| crystal | system | theory | remark | result |
|---|---|---|---|---|
| low-density amorphous structure of InGaZnO₄ at 5.53 grams per cubic centimetre | O atom (bonded to 2 In and 1 Ga at 1.89 to 2.16 Å), defect-free quenched configuration #6 | HSE06 on r2SCAN geometries | such values missed their lab check; a learned potential made the glass | nuclear quadrupole coupling constant C_Q of ¹⁷O 5.19 MHz |
| amorphous In-Ga-Zn oxide (In:Ga:Zn = 5:1:6) | O atom (bonded to 2 In and 2 Zn; 3.40 Å from the defect) at interstitial H (charge +1; as a hydroxyl; nearest metals Zn at 2.5 Å, In at 2.5 Å, Ga at 2.6 Å, Zn at 2.7 Å and Zn at 3.0 Å) | r²SCAN | such values missed their lab check; a learned potential made the glass; includes a lasting rearrangement of the glass | nuclear quadrupole coupling constant C_Q of ¹⁷O -1.51 MHz; asymmetry parameter η of the electric field gradient tensor 0.47 |
| amorphous In-Ga-Zn oxide (In:Ga:Zn = 1:3:6) | O atom (bonded to 3 Ga; 2.82 Å from the defect) at interstitial H (charge -1; as H on metal; nearest metals Ga at 1.6 Å, Ga at 2.3 Å, Zn at 2.6 Å, Zn at 3.1 Å and Zn at 3.3 Å) | r²SCAN | such values missed their lab check; a learned potential made the glass; usually not the lowest form at this charge | nuclear quadrupole coupling constant C_Q of ¹⁷O 5.48 MHz; asymmetry parameter η of the electric field gradient tensor 0.49 |
| amorphous Ga₂O₃ | O atom (bonded to 3 Ga at 1.82 to 1.96 Å), defect-free quenched configuration #3 | HSE06 on r2SCAN geometries | such values missed their lab check; a learned potential made the glass | nuclear quadrupole coupling constant C_Q of ¹⁷O 5.08 MHz |
| amorphous oxide with a metal composition of In:Ga:Zn = 1:3:2 | O atom (bonded to 2 Ga and 1 Zn at 1.86 to 1.98 Å), defect-free quenched configuration #2 | r²SCAN | such values missed their lab check; a learned potential made the glass | nuclear quadrupole coupling constant C_Q of ¹⁷O 5.79 MHz; asymmetry parameter η of the electric field gradient tensor 0.85 |
| amorphous In-Ga-Zn oxide (In:Ga:Zn = 4:2:3) | O atom (bonded to 1 In and 2 Ga; 2.84 Å from the defect) at an O vacancy holding one H (charge +1; as H on metal; the missing O was bonded to 2 In and 2 Zn; nearest metals In at 2.0 Å, Zn at 2.2 Å, In at 2.3 Å, Zn at 2.6 Å and In at 3.4 Å) | HSE06 on r2SCAN geometries | such values missed their lab check; a learned potential made the glass | nuclear quadrupole coupling constant C_Q of ¹⁷O 6.08 MHz |
| amorphous oxide with a metal composition of In:Ga:Zn = 10:1:1 | O atom (bonded to 2 In and 1 Ga; 3.94 Å from the defect) at an O vacancy (charge 0; the missing O was bonded to 3 In; nearest metals In at 1.7 Å, In at 2.1 Å, In at 2.1 Å, In at 3.1 Å and In at 3.6 Å) | HSE06 on r2SCAN geometries | such values missed their lab check; a learned potential made the glass | nuclear quadrupole coupling constant C_Q of ¹⁷O 4.84 MHz |
| indium gallium oxide (amorphous, 3 In per 1 Ga) | O atom (neighbours In at 2.02 Å (which has 6 O), In at 2.04 Å (5 O), In at 2.06 Å (4 O); 2.4 Å from the defect) at interstitial H (charge -1; as H on metal; nearest metals In at 1.9 Å, In at 2.0 Å, In at 3.2 Å, In at 3.4 Å and In at 3.5 Å) | r²SCAN | such values missed their lab check; a learned potential made the glass; usually not the lowest form at this charge | nuclear quadrupole coupling constant C_Q of ¹⁷O 5.57 MHz; asymmetry parameter η of the electric field gradient tensor 0.41 |
| amorphous oxide with a metal composition of In:Ga:Zn = 2:1:1 | O atom (bonded to 2 In and 2 Ga; to 2 In and 1 Ga without the defect; 2.78 Å from the defect) at an O vacancy holding one H (charge -1; as H on metal; the missing O was bonded to 2 In and 2 Zn; nearest metals Zn at 1.5 Å, Zn at 2.1 Å, In at 2.5 Å, In at 2.5 Å and In at 2.9 Å) | LAK on r2SCAN geometries | such values missed their lab check; a learned potential made the glass; it may ionize in a larger cell; metals trap two of the electrons, and in HSE06 such forms are almost never as stable as charge +1; includes a lasting rearrangement of the glass | nuclear quadrupole coupling constant C_Q of ¹⁷O -2.72 MHz |
| amorphous oxide with a metal composition of In:Ga:Zn = 3:1:2 | O atom (bonded to 2 In and 1 Ga; 2.90 Å from the defect) at an O vacancy holding one H (charge +1; as H on metal; the missing O was bonded to 1 In, 1 Ga and 2 Zn; nearest metals Ga at 1.7 Å, In at 2.2 Å, Zn at 2.9 Å, Zn at 3.0 Å and Zn at 3.0 Å) | HSE06 on r2SCAN geometries | such values missed their lab check; a learned potential made the glass; includes a lasting rearrangement of the glass | nuclear quadrupole coupling constant C_Q of ¹⁷O 5.89 MHz |
| amorphous oxide with a metal composition of In:Ga:Zn = 5:1:3 | O atom (bonded to 2 In, 1 Ga and 1 Zn; 3.87 Å from the defect) at interstitial H (charge +1; as a hydroxyl; nearest metals Zn at 2.3 Å, In at 2.6 Å, In at 2.7 Å, In at 2.7 Å and Zn at 3.0 Å) | HSE06 on r2SCAN geometries | such values missed their lab check; a learned potential made the glass | nuclear quadrupole coupling constant C_Q of ¹⁷O 1.14 MHz |
| amorphous In2O3 | O atom (neighbours In at 2.13 Å (which has 6 O), In at 2.15 Å (5 O), In at 2.18 Å (6 O), In at 2.43 Å (5 O); 3.04 Å from the defect) at an O vacancy (charge +2; the missing O was bonded to 3 In; nearest metals In at 2.1 Å, In at 2.5 Å, In at 3.3 Å, In at 3.4 Å and In at 3.5 Å) | r²SCAN | such values missed their lab check; a learned potential made the glass; includes a lasting rearrangement of the glass; the sign means little, as η is near 1 | nuclear quadrupole coupling constant C_Q of ¹⁷O -1.77 MHz; asymmetry parameter η of the electric field gradient tensor 0.98 |